First-principles data

We ran revTPSS on TaWMo2C4 [P3m1] (ε_biax = +2% in the (0001) plane, all other strains zero) and found that its density of states within about 0.2 eV of the Fermi level is 0.356 states/eV per atom.
When BaAl2Zr2O8 [P-3] is calculated with LDA+U, the electron effective mass is 0.51 m_e.
When WSnS2Se2 [R3m] is calculated with r2SCAN+rVV10, the density of states within about 0.2 eV of the Fermi level is 0.145 states/eV per atom.
When CsCdBiBr6 [P312] is calculated with HSE06, the elastic constant C33 is 10.54 GPa, the elastic constant C44 is 4.16 GPa, the Poisson's ratio (Hill average) is 0.334, the longitudinal speed of sound in a polycrystal is 2.020 km/s, the transverse speed of sound in a polycrystal is 1.009 km/s and the elastic Debye temperature is 96.59 K.
We ran PBEsol on La3TiO4Cl5 [Pnma] and found that its volume is 18.8 Å³/atom.
When GeSb2S4 [R3m] is calculated with PBEsol0 (remark: doubtful), the computed smallest direct gap is 0.589 eV.
When CsGaSe2 [C2/c] is calculated with HSE06, the computed smallest direct gap is 3.554 eV and the hole mass (harmonic mean over directions) is 1.385 m_e.
We ran r2SCAN-L on D019 Ti3In [P6_3/mmc] (uniaxial [1-100] strain of +0.5%) and found that its computed band gap is 0.00 eV.